Computed values

- AgCu2VSe4 in P-42m: DFT-PBEsol lattice parameter along the a axis 5.554 Å, unit cell dimension c 5.951 Å, density 5.443 g/cm^3, average nearest-neighbor distance 2.389 Å
- SrAuIn in Pnma, +2.25% biaxial strain in the (001) plane, other dimensions held: DFT-HSE06 N(E) within ~0.4 eV of EF 0.410 states/eV per atom, E_strain 8.473 meV atom⁻¹, mean in-plane stress σ∥ (positive = tensile) 2.165 GPa
- Zr2Ru6C in Fm-3m: DFT-r2SCAN N(E) within ~0.2 eV of EF 0.782 states/eV per atom
- TaNiTe5 in Cmcm: rev-vdW-DF2 (remark: doubtful: it includes the strain energy of another functional's geometry) ΔEf -0.28 eV/atom
- ScBiO₄ in Cmmm, orthorhombic: evGW0@r2SCAN calculated energy gap 2.10 eV
- CaF2 in Pnma: DFT-PBEsol calculated energy gap 7.67 eV; vs expt.: CaF2 (Fm-3m): band gap = 11.8 eV
- TaRhNi4 in F-43m, +2% biaxial strain in the (111) plane: optB88-vdW calculated energy gap 0.00 eV
- CoCu₃Ni₄ in P4/mmm, tetragonal, on the lattice of CoPt3Ni4: DFT-PBEsol N(E) within ~0.2 eV of EF 1.250 states/eV per atom, spin polarization around the Fermi energy -59.43 %, maximum site-projected spin moment 1.942 μ_B
- Nb2O5 in Pnma: MACE-MPA-0 (machine-learned potential) ΔEf -2.66 eV/atom; vs expt.: Nb2O5 (α, P2/m): formation enthalpy = -1899.5 kJ/mol (298 K)
- β1-Cu₃Al, +1.5% biaxial strain in the (110) plane: DFT-PBEsol N(E) within ~0.2 eV of EF 0.268 states/eV per atom, average band velocity magnitude at EF 11.72 10⁵ m/s, E_strain 4.714 meV atom⁻¹, mean in-plane stress σ∥ (positive = tensile) 4.317 GPa
- Hf2GeSiO8 in I-4: DFT-r2SCAN lattice parameter along the a axis 4.780 Å, unit cell dimension c 10.45 Å, density 8.147 g/cm^3, average nearest-neighbor distance 1.781 Å, shortest center-to-vertex distance in the Si coordination polyhedron 1.659 Å, longest Si bond length in the first coordination shell 1.659 Å
- Na₃Cu₃As₂Se₂S₆ in P1, triclinic: DFT-PBEsol ΔEf -0.44 eV/atom
- Hf₂FeZn in P4/mmm, tetragonal: PET-OMat-S (machine-learned potential) volume 16.9 Å3/atom
- HfRh₆Ga in P4/mmm, tetragonal: DFT-r2SCAN N(E) within ~0.2 eV of EF 0.764 states/eV per atom
- RbFeO₆I in P312, trigonal, at 10 GPa: DFT-r2SCAN volume 13.5 Å3/atom
- KRhF₆ in R-3, rhombohedral: SevenNet-0 (machine-learned potential) ΔEf -1.82 eV/atom